DFT results

Formula; Symmetry; System; Method; Result
CGeSiSn; Pmm2, #25; (100) surface plane, 9.0 Å thick film; hybrid DFT (HSE06); density of states within about 0.2 eV of the Fermi level 0.099 states/eV per atom
Ca4O16PbY7; C2/m, #12; distant dopant pair; hybrid DFT (HSE06); shortest distance between the two Pb atoms 6.788 Å
Co2Mn4Pd3; C2/m, #12; -; DFT (PBEsol); net moment 1.9 μB/atom
magnesium telluride; P4_2/mnm, #136; (100) surface plane, 15.5 Å thick film; revTPSS; ionization energy 6.2 eV